Ba3In2P4 (space group C2/c, #15) was studied in perturbation theory for the dielectric response (r2SCAN), where its electronic permittivity behind the polarons equals 8.49.